DFT results

DFT-PBE predicts that CuPt-ordered InGaSb2 [R3m] (+2% uniaxial strain along [0001]) has a volume of 33.7 Å³/atom. DFT-PBE gives NiRu [P4/mmm, tetragonal] a density of 10.70 g/cm³, a mean distance to the nearest neighbour of 2.597 Å, a lattice constant a of 2.597 Å, a lattice constant c of 3.675 Å and a mean distance from the Ru site to its 12 nearest neighbours of 2.598 Å. DFT-r2SCAN predicts that La$_{2}$AsO$_{2}$ [I4/mmm, tetragonal] has a density of states within about 0.2 eV of the Fermi level of 0.221 states/eV per atom. DFT-PBEsol gives GaSc3N4 [Pm] a mean distance from the Sc site to its 4 nearest neighbours of 2.133 Å.